Computed values

DFT (PBEsol) gives the (0001) surface of hcp Sn (P63/mmc) (5.3 Å film) a density of states within about 0.2 eV of the Fermi energy of 0.397 states/eV per atom.

DFT (PBEsol) predicts that the MnFe3Co3(11-20) surface (No. 160) (thickness t = 3.7 Å) (remark: doubtful) has a surface energy σ of 2.98 J m-2.

HSEsol predicts that a neutral gallium-on-vanadium antisite in VMo3Ga2C2 (No. 156) (32 atoms per supercell) has a density of states within about 0.4 eV of the Fermi energy of 0.418 states/eV per atom.

DFT (PBEsol) predicts that a lutetium substitutional on vanadium (5-fold site) in V2O5 (No. 2) (1/8 substitution) has a net spin magnetisation per cell of 0.000 μ_B and a largest atomic spin magnetic moment of 0.000 μ_B.

r2SCAN meta-GGA predicts that CaIrO4 (No. 14) has an enthalpy of formation of -1.57 eV/atom.

r2SCAN meta-GGA predicts that a neutral iron vacancy (next to 1 Co and 11 Ni) in Fe3CoNi8 (No. 65) (24 atoms per supercell) has a density of states within about 0.4 eV of the Fermi energy of 0.590 states/eV per atom, a spin polarization around the Fermi energy of -52.53 %, a net spin magnetisation per cell of 29.78 μ_B and a largest atomic spin magnetic moment of 3.129 μ_B.

optB88-vdW gives NaSbSeS (No. 10) (remark: doubtful: the cell and its end members may not have kept one structure) a ΔH_mix relative to NaSbSe2 (R-3m) and NaSbS2 (R-3m) of 12.02 meV/atom.

r2SCAN meta-GGA predicts that the (100) surface of BaIrPdIn2 (P4/nmm) (4.7 Å film) has a WF of 2.77 eV.

DFT-LDA gives a zinc substitutional on rhodium (12-fold site) in Rh2Al5 (No. 194) (1/8 substitution) (remark: doubtful: it includes the strain energy of another functional's geometry) a ΔE_sub of 3.34 eV.

DFT (PBEsol) predicts that the (101) surface of U2Cu4As5 (I4/mmm) (7.8 Å film) has a calculated E_gap of 0.00 eV.

r2SCAN meta-GGA predicts that the HfPtSi2(010) surface (No. 31) (thickness t = 11.4 Å) has a WF of 3.94 eV.

HSE06 hybrid DFT predicts that a phosphorus substitutional on oxygen (site 3 of 4) in La3AlO6 (No. 36) (1/24 substitution) has a cell parameter a of 9.491 angstrom, a lattice constant b of 11.80 angstrom, a c of 5.690 angstrom, a mean distance between the dopant and the closest atom of 2.292 angstrom and a relative change in volume per atom of 2.945 %.

HSE06 hybrid DFT predicts that Al2Ga2Se3S2 (Cm) has a calculated E_gap of 0.00 eV.

TASK gives a neutral aluminum interstitial in AlSbSe4 (No. 12) (36 atoms per supercell) a density of states within about 0.4 eV of the Fermi energy of 0.155 states/eV per atom.

MACE-MPA-0 (machine-learned potential) gives ZrNbAlC (No. 164) a K0 of 138 GPa.

DFT (PBEsol) predicts that a neutral B interstitial in Sc4BBrCl4 (C2/m) (30-atom cell, from the pure elements) has an E_f of 1.23 eV.